Computed values

With GGA-PBEsol, we obtain for P21/c HfO2 with 18.8% of the cations replaced by Ga, charge-balanced by O vacancies at 4.69% site concentration (fully relaxed, single Hf26Ga6O61 SQS) (remark: not checked against measurements) a total energy difference with respect to the polar Pca2_1 polymorph of -78.3 meV per formula unit.
With LDA, we obtain for Y-doped tetragonal ZrO2 (P42/nmc, 12.5% cation substitution, 3.12% of O sites vacant for charge compensation) with dopants sequentially filling adjacent cation planes perpendicular to the b axis of the polar phase (variable-cell relaxation to zero stress, Zr28Y4O62 supercell) (remark: the same calculation in r2SCAN+rVV10 missed its lab check; the polar phase is strongly distorted) a total energy difference with respect to the polar Pca2_1 polymorph of -35.6 meV per formula unit.
Calculations on antipolar Pbca Hf0.5Zr0.5O2 with a cation-site Ge fraction of 3.12% and an uncompensated O-site vacancy fraction of 1.56% (fully relaxed, single Zr16Hf15GeO63 SQS) with GGA-PBEsol (remark: not checked against measurements) yield a total energy difference with respect to the polar Pca2_1 polymorph of -6.6 meV per formula unit.
Calculations on the tetragonal polymorph of Hf0.5Zr0.5O2 (P42/nmc) with titanium replacing 6.25% of the host cations (fully relaxed, single Hf15Zr15Ti2O64 SQS) with r²SCAN+rVV10 (remark: this method missed its lab check) yield a total energy difference with respect to the polar Pca2_1 polymorph of 41.5 meV per formula unit.
With r²SCAN, we obtain for tetragonal (P42/nmc) ZrO2 co-doped with Al on 12.5% and Si on 6.25% of the cation sites, with compensating vacancies on 3.12% of the O sites (fully relaxed, single Zr26Al4Si2O62 SQS) (remark: the same calculation in r2SCAN+rVV10 missed its lab check; the polar phase is strongly distorted) a total energy difference with respect to the polar Pca2_1 polymorph of -121.3 meV per formula unit.
Calculations on Pb-doped tetragonal (P42/nmc) Hf0.5Zr0.5O2 with Pb on 3.12% of cation sites and compensating vacancies on 1.56% of O sites (fully relaxed, single Zr16Hf15PbO63 SQS) with LDA (remark: the same calculation in r2SCAN+rVV10 missed its lab check) yield a total energy difference with respect to the polar Pca2_1 polymorph of 34.3 meV per formula unit.
Calculations on lutetium and tantalum co-doped Hf0.5Zr0.5O2, monoclinic P21/c polymorph, 3.12% and 3.12% of cation sites respectively (fully relaxed, single Hf15Zr15LuTaO64 SQS) with r²SCAN (remark: not checked against measurements) yield a total energy difference with respect to the polar Pca2_1 polymorph of -53.7 meV per formula unit.
Calculations on P21/c Hf0.5Zr0.5O2 with 6.25% of the cations replaced by Y, charge-balanced by O vacancies at 1.56% site concentration (fully relaxed, single Hf15Zr15Y2O63 SQS) with GGA-PBEsol (remark: not checked against measurements) yield a total energy difference with respect to the polar Pca2_1 polymorph of -46.0 meV per formula unit.